Calculated properties

We ran PBEsol+D3 on Mg₂CdZn₃O₆ (P3m1, no. 156) (+2% (112̄0) biaxial strain, out-of-plane dimension fixed) and found that its electron band mass is 0.23 m0.